First-principles data

Calculations on monoclinic Rb3GaSe3 (C2/m) with r2SCAN+rVV10 yield a theoretical band gap E_g of 2.52 eV.
With HSE06 hybrid DFT, we obtain for tetragonal Ga2SiTe (I-42d) a theoretical band gap E_g of 1.43 eV.
Calculations on orthorhombic Sc(SeO3)Cl (Pnma) with HSE06 hybrid DFT yield a theoretical band gap E_g of 5.47 eV.
With r2SCAN meta-GGA, we obtain for tetragonal Ag2HgSiSe4 (I-42m) a theoretical band gap E_g of 0.30 eV.